Crystal, Symmetry, System, Theory, Remark, Result
2H-WS2, -, "hydrogen-niobium pair (H(i)–Nb(W)), 2H polytype, at the measured lattice, charge 0, atom: Nb with 1 H at 1.90 Å and 6 S at 2.43 to 2.47 Å, part of the defect", PBEsol ΔSCF on r2SCAN geometries, "such values missed their lab check, which had only other elements", Nb 3d core-level binding energy shift relative to substitutional Nb on the W site in charge state -1 0.77 eV
2H-MoS2, P63/mmc, "niobium-chlorine pair (Nb(Mo)–Cl(S)), 2H polytype, at the measured lattice, charge 0, atom: Nb with 5 S at 2.43 to 2.44 Å and 1 Cl at 2.50 Å, part of the defect", PBEsol ΔSCF on r2SCAN geometries, "such values missed their lab check, which had only other elements", Nb 3d core-level binding energy shift relative to substitutional Nb on the Mo site in charge state -1 0.63 eV